Formula & System & Functional & Remark & Result \\
\hline
amorphous InGaZnO4 with an amorphous Al2O3 overlayer & Al atom (bonded to 5 O at 1.75 to 2.15 Å and 1 Cl at 2.26 Å; bonded to the added Cl; 2.9 Å into the amorphous Al2O3 from the interface) at an O vacancy with added Cl (charge +1; 5.2 Å into the amorphous Al2O3 from the interface) in a stack & HSE06 ΔSCF & atoms' shifts narrowly missed their lab check; one small model of the interface; the frozen core made Al's shifts 12% off in test molecules & Al 2p core-level shift with respect to the mean binding energy in the interior of a-Al2O3 without the defect 0.80 eV \\
orthorhombic Hf0.5Zr0.5O2(100) on amorphous Al2O3 & Al atom (bonded to 1 H at 1.69 Å and 4 O at 1.84 to 1.92 Å; bonded to the added H; 3.6 Å into the amorphous Al2O3 from the interface) at interstitial H (charge -1; 2.3 Å into the amorphous Al2O3 from the interface) in a stack & HSE06 ΔSCF & atoms' shifts narrowly missed their lab check; one small model of the interface; the alloy is an ordered stand-in; includes a wider rearrangement of the stack; atoms move off their sites; the frozen core made Al's shifts 12% off in test molecules & Al 2p binding energy shift with respect to the same atom without the defect -0.48 eV \\